First-principles data

With HSE06-D3(BJ)//r2SCAN+rVV10, we obtain for the ligand transfer F* + Htfac → tfac* + HF (tfac = trifluoroacetylacetonate), which hands tfac to a top Si atom (originally bonded to 3 O and 1 F) on F-covered α-cristobalite SiO2(101), 4.9 F per nm² (1.63 nm² slab cell) (remark: not checked against measurements) an adsorption energy E_ads prior to reaction, with negative values for exothermic adsorption of -0.50 eV, a reaction energy before product desorption, relative to the separated reactants of 0.77 eV and a reaction energy ΔE = E(separated products) − E(separated reactants), lowest-energy surface structure found of 0.61 eV.
With r2SCAN+rVV10, we obtain for the etch step (*Ge)(*GeH)2GeBr + HBr(g) → (*Ge)(*GeH)GeBr2 + *GeH2 (HBr breaking the Ge-Ge chain bond) on Ge(110), with one H on each top Ge atom (1.36 nm² cell) (remark: not checked against measurements) an adsorption energy ΔE_ads of the unreacted species (more negative = more strongly bound) of -0.25 eV and a relative energy of the product (separated reactants = 0) of 1.09 eV.
Calculations on the reaction O-AlMeCl* + O → O-AlCl(CH2)* + OH (hydrogen abstraction by a radical; following O-H* + AlMe2Cl → O-AlMeCl* + CH4; the grafted Al is bonded to one O and two OH of the surface) on hydroxylated α-Al2O3(0001) slab carrying 15.3 bridging OH groups per square nanometre (A_cell = 1.37 nm²) with rev-vdW-DF2//r2SCAN+rVV10 (remark: not checked against measurements; no other adsorption site was searched) yield a binding energy of the reactant to the surface (negative if bound) of -0.75 eV.
With rev-vdW-DF2//r2SCAN+rVV10, we obtain for the reaction PH2C(CH3)3(g) → PH2* + C(CH3)3* (dissociative adsorption; PH2 goes to the Si rest atom and C(CH3)3 to the Si adatom) at an adatom and the nearest rest atom (bare Si and bare Si) on clean Si(111)-2×2 adatom surface (in-plane supercell area 1.54 nm²) (remark: not checked against measurements; the surface has already gained unpaired spins) an E_ads of the unreacted molecule (negative = bound) of -0.95 eV.